DFT results

With PBEsol, we obtain for Cs₂AgAs [Cmcm, No. 63] (under biaxial strain of +4.5% in the (001) plane, other dimensions fixed) a lowest q = 0 optical phonon frequency ν_opt (minus sign if imaginary) of 30.91 cm⁻¹.
Calculations on LiNi₂Si [Fm-3m, No. 225] with HSE06 yield a lowest q = 0 optical phonon frequency ν_opt (minus sign if imaginary) of 193.7 cm⁻¹.